Compound, Symmetry, Method, Result
Sc6Co2As, Immm, DFT (r2SCAN), nearest neighbours (Co–Co) 2.16 Å; nearest neighbours (Sc–Co) 2.47 Å; nearest neighbours (Sc–As) 2.79 Å
Na2ErSbS4, "P2/m, monoclinic", DFT (r2SCAN), nearest neighbours (Er–S) 2.72 Å; nearest neighbours (Sb–S) 2.75 Å; nearest neighbours (Na–S) 2.89 Å
C22H17P, P21, r²SCAN+rVV10, nearest neighbours (C–H) 1.08 Å; nearest neighbours (C–C) 1.37 Å; nearest neighbours (C–P) 1.81 Å
K2ReF6 (dipotassium hexafluororhenate), "P-3m1, trigonal", DFT (r2SCAN), nearest neighbours (Re–F) 1.96 Å; nearest neighbours (K–F) 2.76 Å
Li3TaSeS3, "R3m, rhombohedral", r²SCAN+rVV10, nearest neighbours (Ta–S) 2.27 Å; nearest neighbours (Ta–Se) 2.40 Å; nearest neighbours (Li–S) 2.48 Å
Cu2AgAu6, "C2/m, monoclinic", DFT (r2SCAN), nearest neighbours (Ag–Au) 2.79 Å; nearest neighbours (Cu–Au) 2.79 Å; nearest neighbours (Au–Au) 2.82 Å
YCuGa2, Cmmm, DFT (r2SCAN), nearest neighbours (Cu–Ga) 2.37 Å; nearest neighbours (Y–Cu) 3.11 Å
Tb2O2Se (terbium oxide selenide), "P-3m1, trigonal", DFT (r2SCAN), nearest neighbours (Tb–O) 2.28 Å; nearest neighbours (Tb–Se) 2.98 Å
Sr2GaGe6, "C2/m, monoclinic", DFT (r2SCAN), nearest neighbours (Ge–Ge) 2.46 Å; nearest neighbours (Ga–Ge) 2.60 Å; nearest neighbours (Sr–Ge) 3.25 Å
BaTi6O12, P-1, r²SCAN+U, nearest neighbours (Ti–O) 1.91 Å; nearest neighbours (Ba–O) 2.76 Å
La3In2Ga3O12, "Ia-3d, cubic", DFT (r2SCAN), nearest neighbours (Ga–O) 1.87 Å; nearest neighbours (In–O) 2.17 Å; nearest neighbours (La–O) 2.48 Å
La2MnC4, Ibam, DFT (r2SCAN), nearest neighbours (C–C) 1.35 Å; nearest neighbours (Mn–C) 2.07 Å; nearest neighbours (La–C) 2.56 Å
Ca2VN3, "C2/c, monoclinic", DFT (r2SCAN), nearest neighbours (V–N) 1.74 Å; nearest neighbours (Ca–N) 2.42 Å
Zr3Al4C6, R-3m, DFT (r2SCAN), nearest neighbours (Al–C) 1.94 Å; nearest neighbours (Zr–C) 2.35 Å
SrAgTe2Se4, "I-42m, tetragonal", r²SCAN+rVV10, nearest neighbours (Ag–Se) 2.66 Å; nearest neighbours (Te–Se) 2.75 Å; nearest neighbours (Sr–Se) 3.27 Å
La8RuAg2C, "P-1, triclinic", DFT (r2SCAN), nearest neighbours (La–C) 2.62 Å; nearest neighbours (La–Ru) 2.77 Å; nearest neighbours (La–Ag) 3.24 Å
Na6BeS4, P63mc, DFT (r2SCAN), nearest neighbours (Be–S) 2.17 Å; nearest neighbours (Na–S) 2.75 Å
NaMo6Br13, P-1, r²SCAN+U+rVV10, nearest neighbours (Mo–Br) 2.58 Å; nearest neighbours (Na–Br) 2.81 Å
Ag3Ge4Te8, "C2/m, monoclinic", r²SCAN+rVV10, nearest neighbours (Ge–Te) 2.84 Å; nearest neighbours (Ag–Te) 2.88 Å
SiP2S6, "R3, rhombohedral", r²SCAN+rVV10, nearest neighbours (P–S) 2.04 Å; nearest neighbours (Si–S) 2.35 Å
Mn2Rh9Pd, "P4/mmm, tetragonal", DFT (r2SCAN), nearest neighbours (Mn–Rh) 2.68 Å; nearest neighbours (Rh–Rh) 2.68 Å; nearest neighbours (Rh–Pd) 2.69 Å
La2Pd4Zn3Ge, "P-4m2, tetragonal", DFT (r2SCAN), nearest neighbours (Pd–Zn) 2.49 Å; nearest neighbours (Pd–Ge) 2.52 Å; nearest neighbours (La–Pd) 3.25 Å
Y3NiRh, "P21/m, monoclinic", DFT (r2SCAN), nearest neighbours (Ni–Ni) 2.37 Å; nearest neighbours (Y–Rh) 2.88 Å
RbNiUSe3, "Cmcm, orthorhombic", r²SCAN+rVV10, nearest neighbours (Ni–Se) 2.40 Å; nearest neighbours (U–Se) 2.79 Å; nearest neighbours (Rb–Se) 3.41 Å